1. Cd3SnS2TeSe (Pmm2): OFR2 (remark: doubtful: it includes the strain energy of another functional's geometry) energy of mixing ΔE_mix (reference states: Cd3SnS2Se2 and Cd3SnS2Te2, both in space group Pmm2) 6.857 meV atom⁻¹
2. Cd6Sn2S4Te3Se (Fmm2): r²SCAN (remark: doubtful: the cell and its end members may not have kept one structure) energy of mixing ΔE_mix (reference states: Cd3SnS2Se2 and Cd3SnS2Te2, both in space group Pmm2) 4.324 meV atom⁻¹